Compound & Symmetry & Theory & Result \\
\hline
InNi$_2$MnN & P4/mmm & r²SCAN & electronic DOS in a window of about ±0.2 eV centered on the Fermi energy 0.417 states/eV per atom; spin polarisation near the Fermi level -38.19 %; highest spin magnetic moment among all atomic sites 3.361 μB \\
Sc3Ir2Ag3 & P-62m & MS-B86bl & electronic DOS in a window of about ±0.2 eV centered on the Fermi energy 0.443 states/eV per atom \\